Calculated properties

pristine W(110), H2 adsorbed on a full inhibitor layer of aniline (bound by aniline → C6H6N* + ½ H2; 2.7 per nm²), surface cell area 1.48 nm², p = 10 Pa | transition-state theory on rev-vdW-DF2//r²SCAN+rVV10 (remark: r2SCAN+rVV10 missed its lab check on layers' densities and losses) | log10 of the equilibrium fractional coverage by the intact molecule, ignoring reactions (250 °C): -7.5
pristine Co(0001), reaction [C4H9O3P]H* + MoCl5 → [C4H9O3P]MoCl4* + HCl at a full inhibitor layer of butylphosphonic acid (bound by BuPO3H2 → PC4H10O3* + ½ H2; 5.4 per nm²), 1.47 nm² supercell | r²SCAN+rVV10 (remark: not checked against measurements; from a constrained structure, not a true saddle) | transition-state energy (relative to the separated reactants): 3.22 eV